Simulation summary

Formula & Symmetry & Case & Method & Remark & Pair interaction energy E$_{int}$ (negative values indicate attraction) [eV] \\
\hline
Ti2Fe2Co7Au & P1 & middle pair & PET-OMat-S (machine-learned potential) & - & -0.320 \\
Al$_{13}$Ge$_{2}$P$_{10}$Sb$_{5}$ & #5 & long dopant–dopant distance & HSE06 & doubtful: it includes the strain energy of another functional's geometry & -0.235 \\
Ta$_{9}$MoNb$_{2}$C$_{6}$ & #156 & long dopant–dopant distance & r²SCAN & doubtful: the reference from which the result counts may be unsound & 0.030 \\
MnMo$_{5}$Ru$_{2}$C$_{4}$N$_{4}$ & #156 & near configuration & PBEsol & doubtful: the cells may differ in a second way, such as a distortion that only some of them made, so their differences needn't come from the stated change & -0.301 \\
Sc$_{3}$Ru$_{3}$ZnGa$_{8}$ & #221 & long dopant–dopant distance & r2SCAN+SOC & doubtful: it includes the strain energy of another functional's geometry & 0.255 \\
Cu$_{4}$Zn$_{2}$Sn$_{2}$CSe$_{7}$ & #1 & near configuration & r2SCAN+D3(BJ) & doubtful & 0.059 \\
HfW2MoSi7As & Amm2 & middle pair & PET-OMAD-S (machine-learned potential) & - & -0.108 \\
Ta5MoMn2Ga4C4 & Cm & close pair & HSE06 & doubtful: it includes the strain energy of another functional's geometry & 0.115 \\